Si<sub>30</sub>C<sub>10</sub>O<sub>55</sub>H<sub>30</sub> supercell representing OSG (SiCOH) with 1 terminal methyl per 3 Si, reaction Si-O + CH3OH → Si-OCH3 + H-O of one molecule with one Si-O bond, site-averaged over 3 representative bonds | PBE0-D3(BJ) on r2SCAN+rVV10 geometries (remark: barely checked against measurements; the glass is a bond-switching model; probably about 0.2 eV too low, to judge by coupled cluster on molecules) | reaction barrier measured from the free molecule and the empty glass 1.57 eV | E<sub>a</sub> (from the molecule's lowest state next to the bond) 1.78 eV
amorphous SiC:H with a hydrogen content of 42 at.% (simulation cell Si<sub>40</sub>C<sub>44</sub>H<sub>60</sub>), reaction Si-CH3 + H2S → Si-SH + CH4 of one molecule with one Si-CH3 bond, site-averaged over 3 representative bonds | rev-vdW-DF2 on r2SCAN+rVV10 geometries (remark: barely checked against measurements; the glass is a bond-switching model; probably about 0.2 eV too low, to judge by coupled cluster on molecules) | reaction barrier measured from the free molecule and the empty glass 2.29 eV | E<sub>a</sub> (from the molecule's lowest state next to the bond) 1.81 eV
Si<sub>40</sub>O<sub>70</sub> model of amorphous SiOₓ with x = 1.75, reaction Si-O + HBr → Si-Br + H-O of one molecule with one Si-O bond, for a single 1.63 Å bond selected for its low transition-state energy, attacked Si coordinated by 3 O and 1 Si, leaving O by 2 Si, Si–O–Si angle 129° | PBE0-D3(BJ) on r2SCAN+rVV10 geometries (remark: barely checked against measurements; the glass is a bond-switching model; probably about 0.2 eV too low, to judge by coupled cluster on molecules; the highest of 2 saddles) | reaction barrier measured from the free molecule and the empty glass 0.49 eV | E<sub>a</sub> (from the molecule's lowest state next to the bond) 0.93 eV
Si<sub>28</sub>B<sub>6</sub>P<sub>4</sub>O<sub>75</sub> glass (a borophosphosilicate with Si, B and P in the atomic proportions 14:3:2), reaction Si-O + H2S → Si-SH + H-O of one molecule with one Si-O bond, site selected as typical, Si–O distance 1.62 Å, first shell of 4 O for the attacked Si and 2 Si for the leaving O, Si–O–Si = 143° | PBE0-D3(BJ) on r2SCAN+rVV10 geometries (remark: barely checked against measurements; the glass is a bond-switching model; probably about 0.2 eV too low, to judge by coupled cluster on molecules) | reaction barrier measured from the free molecule and the empty glass 2.03 eV | E<sub>a</sub> (from the molecule's lowest state next to the bond) 1.65 eV
Zn<sub>2</sub>SiO<sub>4</sub> (amorphous), reaction Zn-O + H2 → Zn-H + H-O of one molecule with one Zn-O bond, at one representative 1.87 Å Zn–O bond, attacked Zn coordinated by 4 O, leaving O by 1 Si and 2 Zn at 111° and 127° to that bond | PBE0-D3(BJ) on r2SCAN+rVV10 geometries (remark: barely checked against measurements; a learned potential made the glass; probably about 0.2 eV too low, to judge by coupled cluster on molecules; the search is unsure in glasses with a metal; reducing the cations instead may be far more favourable) | reaction barrier measured from the free molecule and the empty glass 1.56 eV | E<sub>a</sub> (from the molecule's lowest state next to the bond) 1.67 eV
InGaZnO<sub>4</sub> (amorphous), reaction Ga-O + NH3 → Ga-NH2 + H-O of one molecule with one Ga-O bond, single reaction site chosen for low E<sub>product</sub>, 1.85 Å bond, first shell of attacked Ga: 5 O, of leaving O: 1 Ga and 2 In, θ at O = 97° and 150° relative to the bond | PBE0-D3(BJ) on r2SCAN+rVV10 geometries (remark: barely checked against measurements; a learned potential made the glass; other bonds change too; probably about 0.2 eV too low, to judge by coupled cluster on molecules; the search is unsure in glasses with a metal; the attacked bond doesn't fully break; includes a lasting rearrangement of the glass) | reaction barrier measured from the free molecule and the empty glass 1.29 eV
α-cristobalite SiO<sub>2</sub>(101) with an F coverage of 4.9 nm⁻², etch step (*O)SiF3 + Cl(g) → *O• + SiClF3(g) (Cl• breaking the last Si-O back bond, from the Si side; once the site has reacted with 2 HF), periodic surface cell, 1.63 nm² in area | RPBE//r2SCAN+rVV10 (remark: r2SCAN+rVV10 missed its lab check on barriers; semilocal DFT tends to lower or remove radicals' barriers; without the halogen atom's spin-orbit coupling) | saddle-point energy relative to the separated reactants 1.13 eV